First-principles data

Ta₃VSe₈ (P3m1) by PBE+D3(BJ) -> ΔEf -0.78 eV/atom